Calculated properties

Si2H6 adsorbed on Si-terminated CoSi2(111) by detailed balance with unit sticking on rev-vdW-DF2 (remark: this method missed its lab check on binding energies; an adsorbed state has a lower form, perhaps behind a barrier) => log10 of the rate constant for desorption in s⁻¹ at 200 °C 11.9, log10 of the rate constant for desorption in s⁻¹ at 300 °C 12.3, log10 of the rate constant for desorption in s⁻¹ at 400 °C 12.6
α-quartz SiO₂, migration of the S_{O}–V_{O} pair, path: the lowest for long-range travel along one line, charge 0 by DFT (PBEsol) (remark: a rival form or path lies close; not checked against measurements) => lowest eigenvalue of the saddle-point elastic dipole tensor relative to the orientation-averaged ground state (positive for lattice expansion) -12.4 eV, intermediate principal value of the saddle-point elastic dipole tensor relative to the orientation-averaged ground state (positive = expansive) 4.8 eV, largest eigenvalue of ΔPij = Pij(saddle) − ⟨Pij(ground state)⟩ averaged over orientations (positive for lattice expansion) 6.8 eV
Pt₅AlP in P4/mmm, tetragonal, structure optimized with r2SCAN by r2SCAN meta-GGA => G/A (ballistic) across (001) 0.211 ×10¹⁵ S/m², G/A (ballistic) across (100) 0.173 ×10¹⁵ S/m², G/A (ballistic) across (110) 0.175 ×10¹⁵ S/m², G/A (ballistic) across (101) 0.188 ×10¹⁵ S/m², G/A (ballistic) across (111) 0.180 ×10¹⁵ S/m²
coincidence interface of Al3Sc(111) with N-terminated wurtzite AlN(000-1), 4:13 heterointerface supercell, azimuthal angle 13.9°, misfit strain of 3.2% and 3.2% accommodated in AlN by r2SCAN meta-GGA (remark: this method missed its lab check; an idealized interface; a lower structure may exist; depends a little on the partner's thickness) => work of adhesion (W_adh) 3.15 J m⁻²